DFT results

PBEsol predicts that an isolated Rh adatom at an Co-alloyed B-type step edge on Rh(111) (Co in alternate edge sites) (remark: the same calculation in r2SCAN+rVV10 missed its lab check on barriers; the added element's arrangement is assumed) has a hopping barrier on the upper terrace of 0.202 eV, a hopping barrier along the step's foot of 0.625 eV, a barrier for descending the step by a hop, from its upper edge of 0.520 eV, a Ehrlich-Schwoebel barrier by a hop (descent saddle less terrace saddle) of 0.193 eV, a barrier for descending the step by exchange, from its upper edge of 0.168 eV and a Ehrlich-Schwoebel barrier by exchange (descent saddle less terrace saddle) of -0.159 eV.

RPBE gives a single Ir adatom at an A-type step on Ir(111) with Zn in every other edge site (remark: the same calculation in r2SCAN+rVV10 missed its lab check on barriers; the adatom is metastable, as it's lower once it enters or rearranges the surface; the added element's arrangement is assumed) a hopping barrier on the upper terrace of 0.493 eV, a hopping barrier along the step's foot of 1.299 eV, a barrier for descending the step by a hop, from its upper edge of 0.948 eV, a Ehrlich-Schwoebel barrier by a hop (descent saddle less terrace saddle) of 0.284 eV, a barrier for descending the step by exchange, from its upper edge of 0.103 eV and a Ehrlich-Schwoebel barrier by exchange (descent saddle less terrace saddle) of -0.561 eV.

RPBE gives a single Rh adatom at a close-packed step of W(110) (remark: the same calculation in r2SCAN+rVV10 missed its lab check on barriers) a hopping barrier on the upper terrace of 0.754 eV, a hopping barrier along the step's foot of 0.483 eV, a barrier for descending the step by a hop, from its upper edge of 1.062 eV, a Ehrlich-Schwoebel barrier by a hop (descent saddle less terrace saddle) of 0.534 eV, a barrier for descending the step by exchange, from its upper edge of 1.588 eV and a Ehrlich-Schwoebel barrier by exchange (descent saddle less terrace saddle) of 1.060 eV.

r2SCAN+rVV10 predicts that a single W adatom at a B step (with a triangular microfacet) of Au(111) (remark: this method missed its lab check on barriers; it may sink or react before it hops) has a hopping barrier on the upper terrace of 0.132 eV.